Simulation summary

FeTa2O6 (P42/mnm)
functional: HSE06
calculated band gap Eg: 2.58 eV

orthorhombic MnN6Th3 (No. 36)
functional: HSE06
calculated band gap Eg: 0.64 eV

Cu2Mo3Se4 (P-1)
functional: HSE06
calculated band gap Eg: 0.00 eV

monoclinic Cr2KO4 (No. 10)
functional: HSE06
calculated band gap Eg: 0.50 eV

monoclinic BaCoO5Te (No. 15)
functional: HSE06
calculated band gap Eg: 2.78 eV

monoclinic CuLa4O7 (No. 12)
functional: HSE06
calculated band gap Eg: 3.24 eV

triclinic GaNaO8Si3 (No. 2)
functional: HSE06
calculated band gap Eg: 6.48 eV

monoclinic F4O2Rb2Re (No. 12)
functional: HSE06
calculated band gap Eg: 3.40 eV

monoclinic BaO10Si3Yb2 (No. 11)
functional: r²SCAN
calculated band gap Eg: 0.96 eV

CsRb5ZnFeO5 (Cm)
functional: r2SCAN+U
calculated band gap Eg: 1.90 eV

orthorhombic IrO8Ru3 (No. 71)
functional: HSE06
calculated band gap Eg: 0.21 eV

Rb2BaPa2S7 (I4/mmm)
functional: HSE06
calculated band gap Eg: 2.09 eV

monoclinic BiHgK2O4 (No. 5)
functional: r²SCAN
calculated band gap Eg: 0.84 eV

LiCuRhF6 (C2/c)
functional: r2SCAN+U
calculated band gap Eg: 1.44 eV

monoclinic BrInPbSe2 (No. 11)
functional: HSE06
calculated band gap Eg: 1.79 eV

tetragonal Ca2CuF2O2 (No. 139)
functional: HSE06
calculated band gap Eg: 2.52 eV

orthorhombic F10Hg3O4STa2 (No. 43)
functional: HSE06
calculated band gap Eg: 3.65 eV

triclinic Br4LiSe (No. 2)
functional: HSE06
calculated band gap Eg: 0.88 eV

RaPoI (Immm)
functional: r2SCAN+rVV10
calculated band gap Eg: 0.54 eV

orthorhombic AuBi3O7 (No. 20)
functional: HSE06
calculated band gap Eg: 0.05 eV

double perovskite barium manganese tungstate
functional: HSE06
calculated band gap Eg: 3.28 eV

trigonal S6UZr2 (No. 162)
functional: HSE06
calculated band gap Eg: 1.68 eV

Ag2WS4 (P-42m)
functional: HSE06
calculated band gap Eg: 1.85 eV

Cs3Rb2UO6 (C2/m)
functional: r²SCAN
calculated band gap Eg: 0.00 eV

monoclinic ClTe (No. 12)
functional: HSE06
calculated band gap Eg: 1.52 eV

Ca3Hf2ZrN6 (C2/m)
functional: GW (G₀W₀@r2SCAN)
calculated band gap Eg: 1.57 eV

orthorhombic As4Cs2Mg3Si (No. 21)
functional: HSE06
calculated band gap Eg: 1.79 eV

triclinic C12H10Ho2O16 (No. 2)
functional: HSE06
remark: 4f levels left out
calculated band gap Eg: 4.70 eV

orthorhombic PdSe4Te2 (No. 65)
functional: HSE06
calculated band gap Eg: 0.00 eV

tetragonal NbO5V (No. 129)
functional: HSE06
calculated band gap Eg: 3.08 eV

hexagonal AgCoS2 (No. 194)
functional: HSE06
calculated band gap Eg: 1.27 eV

Rb3Sc3PaTe8 (R-3m)
functional: HSE06
calculated band gap Eg: 1.57 eV